{"formula": "reaction TaBr₅* → TaBr₄* + Br* on Al-terminated Al₃Ta(110) precovered with 5.0 C₂H₅ per nm²", "case": "slab area 1.4 × 10⁻¹⁴ cm² per cell", "xc": "rev-vdW-DF2", "remark": "the layer rearranges into a higher form than its reference, and a lower one may exist", "Ta-Br bond length in the transition state (breaking bond) [angstrom]": 3.63, "magnitude of the TS imaginary frequency with the slab atoms held fixed [cm⁻¹]": 19, "Q_ads^TS (Bader, net) [e]": -0.52, "ΔZPE‡ (forward) [eV]": -0.01}